Compound & System & Method & Remark & Result \\
\hline
hydroxylated ($\bar{1}$11) facet of m-HfO$_{2}$ bearing 2.3 terminal and 2.3 bridging OH groups plus 2.3 adsorbed H$_{2}$O per nm² & surface O atom (bonded to 2 Hf, and to Hf of the adsorbate; 1.0 Å below the adsorbate-free surface's top heavy atom) beside reacted Hf(NMe2)4 (split into C6H19HfN3 (with H from the slab, on Hf and O) and C2H7N (with H from the slab, with no bond to the surface)), adsorbate coverage of 0.76 per nm² & PBEsol ΔSCF on r2SCAN+rVV10 geometries & its lab check passed, but had no case like this; other products may be lower & O 1s core ionization energy (relative to the vacuum level of the surface with no adsorbate, calibrated using one experimental peak) 534.78 eV; XPS chemical shift of O 1s from the substrate component -0.11 eV \\
α-cristobalite SiO2(101) with 2.4 OSiMe3 and 2.4 OH per nm² & surface O atom (bonded to H and Si, and to Nb of the adsorbate; 3.3 Å below the adsorbate-free surface's top heavy atom) beside intact adsorbed NbCl5, coverage 0.61 per nm² & r2SCAN ΔSCF on r2SCAN+rVV10 geometries & its lab check passed, but had no case like this; one of several forms of this termination & O 1s core ionization energy (relative to the vacuum level of the surface with no adsorbate, calibrated using one experimental peak) 538.65 eV; XPS chemical shift of O 1s from the substrate component 1.38 eV; O 1s initial-state shift vs. the substrate line 1.48 eV; core-hole screening contribution to the O 1s BE shift relative to the substrate signal -0.10 eV \\